DFT results

Calculations on Fr2UTe4 in I4/mmm with r2SCAN+rVV10 yield a mean Bader basin volume V_Bader of Fr of 46.8 Å3, a mean Bader basin volume V_Bader of U of 21.0 Å3 and a mean Bader basin volume V_Bader of Te of 51.3 Å3. Calculations on KV2SbO8 in Pnma with DFT (r2SCAN) yield a mean Bader basin volume V_Bader of K of 20.3 Å3, a mean Bader basin volume V_Bader of V of 7.6 Å3, a mean Bader basin volume V_Bader of Sb of 8.7 Å3 and a mean Bader basin volume V_Bader of O of 16.2 Å3. Calculations on HfNbRu2 in P4/mmm with DFT (r2SCAN) yield a mean Bader basin volume V_Bader of Hf of 12.6 Å3, a mean Bader basin volume V_Bader of Nb of 13.6 Å3 and a mean Bader basin volume V_Bader of Ru of 19.4 Å3. Calculations on Sr3Sn4Sb in I4/mcm with DFT (r2SCAN) yield a mean Bader basin volume V_Bader of Sr of 21.0 Å3, a mean Bader basin volume V_Bader of Sn of 36.8 Å3 and a mean Bader basin volume V_Bader of Sb of 47.3 Å3. Calculations on TiTa3 in P4/mmm with DFT (r2SCAN) yield a mean Bader basin volume V_Bader of Ti of 11.4 Å3 and a mean Bader basin volume V_Bader of Ta of 20.0 Å3. With DFT (r2SCAN), we obtain for Zr2RuAg in P4/mmm a mean Bader basin volume V_Bader of Zr of 14.7 Å3, a mean Bader basin volume V_Bader of Ru of 22.5 Å3 and a mean Bader basin volume V_Bader of Ag of 23.2 Å3. Calculations on Ba2PdPt4Sn3 in P-4m2 with DFT (r2SCAN) yield a mean Bader basin volume V_Bader of Ba of 25.0 Å3, a mean Bader basin volume V_Bader of Pd of 20.3 Å3, a mean Bader basin volume V_Bader of Pt of 25.8 Å3 and a mean Bader basin volume V_Bader of Sn of 20.5 Å3. Calculations on LiYCr2O8 in I-4m2 with DFT (r2SCAN) yield a mean Bader basin volume V_Bader of Li of 3.7 Å3, a mean Bader basin volume V_Bader of Y of 11.9 Å3, a mean Bader basin volume V_Bader of Cr of 6.9 Å3 and a mean Bader basin volume V_Bader of O of 15.4 Å3.